Computed values

Formula & Space group & System & Method & Result \\
\hline
W$_{4}$AuGeC$_{2}$ & P$\bar{6}$m2 & using the Cr$_{4}$AuGeC$_{2}$ cell parameters & SevenNet-0 (machine-learned potential) & Voigt–Reuss–Hill shear modulus 130.5 GPa; Hill Young's modulus E$_{H}$ 367.6 GPa; elastic constant C$_{11}$ 858.3 GPa; elastic constant C$_{12}$ 657.1 GPa; elastic constant C$_{13}$ 587.2 GPa; elastic constant C$_{33}$ 706.0 GPa \\
Au$_{2}$AgSn$_{4}$ & R$\bar{3}$m & - & PET-MAD-S 1.6 (machine-learned potential) & Voigt–Reuss–Hill shear modulus 15.76 GPa; Hill Young's modulus E$_{H}$ 43.95 GPa; elastic constant C$_{11}$ 90.65 GPa; elastic constant C$_{12}$ 59.01 GPa; elastic constant C$_{13}$ 56.16 GPa; elastic constant C$_{33}$ 102.5 GPa \\
Rh$_{2}$Pd$_{7}$ & Fmmm & - & SevenNet-l3i5 (machine-learned potential) & Voigt–Reuss–Hill shear modulus 58.57 GPa; Hill Young's modulus E$_{H}$ 158.3 GPa; VRH Poisson's ratio 0.352; speed of sound (longitudinal, polycrystalline) 4.700 km s⁻¹; v$_{t}$ (polycrystal) 2.248 km s⁻¹; Debye temperature Θ$_{D}$ from the average sound velocity 304.3 K \\
CoCl3 & C2/m & - & rev-vdW-DF2 & Voigt–Reuss–Hill shear modulus 16.19 GPa; Hill Young's modulus E$_{H}$ 41.07 GPa; VRH Poisson's ratio 0.268 \\
AlNbO4 & Cmcm & - & SevenNet-l3i5 (machine-learned potential) & Voigt–Reuss–Hill shear modulus 40.30 GPa; Hill Young's modulus E$_{H}$ 105.1 GPa; VRH Poisson's ratio 0.304; speed of sound (longitudinal, polycrystalline) 5.884 km s⁻¹; v$_{t}$ (polycrystal) 3.123 km s⁻¹; Debye temperature Θ$_{D}$ from the average sound velocity 449.9 K \\
V$_{4}$C$_{2}$SnPb & P$\bar{6}$m2 & - & HSE06 & Voigt–Reuss–Hill shear modulus 72.21 GPa; Hill Young's modulus E$_{H}$ 184.9 GPa; elastic constant C$_{11}$ 247.3 GPa; elastic constant C$_{12}$ 131.5 GPa; elastic constant C$_{13}$ 66.73 GPa; elastic constant C$_{33}$ 243.4 GPa \\
CaGeBr$_{6}$ & Fm$\bar{3}$m & - & PBEsol & Voigt–Reuss–Hill shear modulus 6.29 GPa; Hill Young's modulus E$_{H}$ 17.30 GPa; elastic constant C$_{11}$ 55.10 GPa; elastic constant C$_{12}$ 6.85 GPa; elastic constant C$_{44}$ 1.33 GPa; VRH Poisson's ratio 0.374 \\
FePt$_{4}$Pd$_{4}$ & I4/mmm & - & PET-OMat-S (machine-learned potential) & Voigt–Reuss–Hill shear modulus 68.44 GPa; Hill Young's modulus E$_{H}$ 179.7 GPa; elastic constant C$_{11}$ 256.4 GPa; elastic constant C$_{12}$ 87.42 GPa; elastic constant C$_{13}$ 134.3 GPa; elastic constant C$_{33}$ 215.1 GPa \\